Calculated properties

Formula; Functional; Work of separation [J/m²]; Shortest distance across [Å]; Interface dipole [eV]
hexagonal BeO(101̄0)/orthorhombic P(010) interface; r2SCAN+rVV10; 0.429; 2.98; -0.304